{"formula": "Bi4Ta2O11", "sg": "P-1, no. 2", "xc": "G0W0 from r2SCAN (with r2SCAN's spin-orbit coupling added)", "computed excess of the least direct gap over the band gap by G0W0 with spin-orbit coupling [eV]": 0.00}